TiCu2Au [F-43m] by r2SCAN => absorptive part of the interband relative permittivity at 3 eV 13, absorptive part of the interband relative permittivity at 5 eV 7.4